Calculated properties

Crystal	Space group	System	Functional	Result
barium zirconium iron oxide Ba₂ZrFeO₆	No. 225	-	r2SCAN	density of states within about 0.2 eV of the Fermi level 0.158 states/eV per atom; spin polarisation near the Fermi level 100 %; largest spin moment on one atom 3.470 μB
Zn2PSe4	I-42m	-	MS1	density of states within about 0.2 eV of the Fermi level 0.424 states/eV per atom
NbTa₂Mo₆ intermetallic	No. 162	-	HSE12s+SOC	density of states within about 0.2 eV of the Fermi level 0.397 states/eV per atom
L12 trinickel aluminide	-	+3.6% biaxial strain in (110), no Poisson relaxation	WC	density of states within about 0.2 eV of the Fermi level 0.973 states/eV per atom; mean Fermi velocity 2.245 10⁵ m/s
LuAg₂Al intermetallic	No. 225	-	WC	density of states within about 0.2 eV of the Fermi level 0.358 states/eV per atom; mean Fermi velocity 7.091 10⁵ m/s
L10 VPt	-	+4.5% biaxial strain in (100), no Poisson relaxation	HSE06	density of states within about 0.2 eV of the Fermi level 0.483 states/eV per atom; mean Fermi velocity 6.407 10⁵ m/s; energy relative to the unstrained cell 107.5 meV/atom; mean in-plane stress, positive in tension 24.58 GPa
Ag2LaZn3	P6/mmm	-	r²SCAN-L	density of states within about 0.2 eV of the Fermi level 0.525 states/eV per atom
BiTe (bismuth monotelluride)	No. 225	-	r2SCAN	density of states within about 0.2 eV of the Fermi level 0.801 states/eV per atom; mean Fermi velocity 11.97 10⁵ m/s